DFT results

According to hybrid DFT (HSE06), monoclinic Ca2Nb2O7 (110) (C2/m) (5.5 Å thick film) has an E_surf of 0.72 J m-2.